Cs2HfCl3I3 (R3m) by DFT (PBE) -> directional harmonic mean hole mass ⟨1/mh*⟩⁻¹ 0.812 mₑ